{"compound": "diamond cubic silicon", "system": "Al on a lattice site next to a C interstitial defect (Al_{Si}–C_{i}), total magnetic moment 0 μB for q = +1 and 1 μB for q = 0, metastable configuration at q = 0", "method": "HISS + one-dimensional multiphonon theory with HSE06 coupling", "remark": "it has rearranged away from the named sites; the same atoms are lower as another defect; from an extrapolated curve; other routes probably dominate; such values missed their lab check badly, and real capture can be far faster", "direct non-radiative multiphonon capture cross-section for electrons at 300 K, defect initially in charge state +1 [cm²]": 3.9e-23}